Computed values

[transition-state theory on ωB97M-V//r2SCAN+rVV10] amorphous Al2O3 with 7.2 OH/nm², reaction C2H5O* + H2 → C2H6O + H* at a full inhibitor layer of iodoethane (bound by EtI + H* → C2H5* + HI; 4.5 per nm²), 1.11 nm² cell, gas at 10 Pa (remark: r2SCAN+rVV10 missed its lab check on layers' densities and losses; a lower path may exist; one patch of a glass that a learned potential made; the slab has a lower form): log10 of the net rate per site in s⁻¹, ignoring competing reactions (150 °C) = -19.4, log10 of the net rate per site in s⁻¹, ignoring competing reactions (250 °C) = -15.2, log10 of the net rate per site in s⁻¹, ignoring competing reactions (350 °C) = -12.4, log10 of the net rate per site in s⁻¹, ignoring competing reactions (450 °C) = -10.5
[transition-state theory on ωB97M-V//r2SCAN+rVV10] amorphous SiO2 with 4.1 OH/nm², reaction [C4H10O3P]* + Mo(cht)(CO)3 → [C4H10O3P]Mo(cht)(CO)2* + CO (Mo(cht)(CO)3 = tricarbonyl(cycloheptatriene)molybdenum) at a full inhibitor layer of butylphosphonic acid (bound by BuPO3H2 + OH* → PC4H10O3* + H2O; 3.4 per nm²), less one molecule per cell,, 1.45 nm² cell, gas at 10 Pa (remark: not checked against measurements; an unconfirmed saddle; one patch of a glass that a learned potential made; the separated products may be too high; the slab has a lower form; with estimated vibrations): log10 of the net rate per site in s⁻¹, ignoring competing reactions (150 °C) = -7.4, log10 of the net rate per site in s⁻¹, ignoring competing reactions (250 °C) = -6.2, log10 of the net rate per site in s⁻¹, ignoring competing reactions (350 °C) = -5.3
[transition-state theory on r2SCAN+rVV10] amorphous Si3N4 with 4.3 NH2 and 4.3 NH per nm², reaction N-H* + Ta(NtBu)(NMe2)3 → N-Ta(NHtBu)(NMe2)3* (Ta(NtBu)(NMe2)3 = (tert-butylimido)tris(dimethylamido)tantalum), 1.16 nm² cell, gas at 10 Pa (remark: this method missed its lab check on sticking probabilities; crowded by its periodic images; its edge-sharing tetrahedra may be unusually reactive; one patch of a glass that a learned potential made; the product can fall back, so it assumes a further step that takes 1 s; the slab has a lower form; with estimated vibrations): log10 of the net rate per site in s⁻¹, ignoring competing reactions (150 °C) = -0.5, log10 of the net rate per site in s⁻¹, ignoring competing reactions (250 °C) = -3.7, log10 of the net rate per site in s⁻¹, ignoring competing reactions (350 °C) = -5.9, log10 of the net rate per site in s⁻¹, ignoring competing reactions (450 °C) = -7.5
[transition-state theory on r2SCAN+rVV10] bare tungsten(110), reaction Ru(tmm)(CO)3 → C7H5O3Ru* + H* (by C-H scission; Ru(tmm)(CO)3 = tricarbonyl(trimethylenemethane)ruthenium) at a full inhibitor layer of 3-hexyne (bound by hexyne → C6H9* + ½ H2; 3.4 per nm²), less one molecule per cell,, 1.48 nm² cell, gas at 10 Pa (remark: not checked against measurements; assumes that the H is carried off; with estimated vibrations): log10 of the net rate per site in s⁻¹, ignoring competing reactions (150 °C) = 2.5, log10 of the net rate per site in s⁻¹, ignoring competing reactions (250 °C) = 1.4, log10 of the net rate per site in s⁻¹, ignoring competing reactions (350 °C) = 0.7
[transition-state theory on r2SCAN+rVV10] bare ruthenium(0001), reaction [I]* + HfCl4 → Cl* + [I]HfCl3 at a full inhibitor layer of iodoethane (bound by EtI → C2H4* + I* + ½ H2; 2.5 per nm²), 1.57 nm² cell, gas at 10 Pa (remark: not checked against measurements; no saddle was found; the products lie above the transition state; with estimated vibrations): log10 of the net rate per site in s⁻¹, ignoring competing reactions (150 °C) = -12.2, log10 of the net rate per site in s⁻¹, ignoring competing reactions (250 °C) = -9.0, log10 of the net rate per site in s⁻¹, ignoring competing reactions (350 °C) = -6.8
[transition-state theory on r2SCAN+rVV10] bare Mo(110), reaction [C5H7O2]* + Mo(CO)6 → [C5H7O2]Mo(CO)5* + CO at a full inhibitor layer of acetylacetone (enol) (bound by Hacac → C5H7O2* + ½ H2; 3.3 per nm²), 1.54 nm² cell, gas at 10 Pa (remark: not checked against measurements; an unconfirmed saddle; with estimated vibrations): log10 of the net rate per site in s⁻¹, ignoring competing reactions (150 °C) = -24.6, log10 of the net rate per site in s⁻¹, ignoring competing reactions (250 °C) = -20.6, log10 of the net rate per site in s⁻¹, ignoring competing reactions (350 °C) = -17.8
[transition-state theory on r2SCAN+rVV10] amorphous HfO2 with 6.7 OH/nm², reaction Hf(NEtMe)4 → HfC12H32N4(H)* (in which the surface's O-H bond parts, with what it took from the surface in brackets; Hf(NEtMe)4 = tetrakis(ethylmethylamido)hafnium) at a full inhibitor layer of aniline (bound by aniline + OH* → C6H6N* + H2O; 4.2 per nm²), 1.19 nm² cell, gas at 10 Pa (remark: not checked against measurements; a product has no bond to the surface, and might desorb; a surface atom is drawn up, over an unknown barrier; an unconfirmed saddle; crowded by its periodic images; one patch of a glass that a learned potential made; the product can fall back, so it assumes a further step that takes 1 s; with estimated vibrations): log10 of the net rate per site in s⁻¹, ignoring competing reactions (150 °C) = -31.4, log10 of the net rate per site in s⁻¹, ignoring competing reactions (250 °C) = -29.3, log10 of the net rate per site in s⁻¹, ignoring competing reactions (350 °C) = -27.8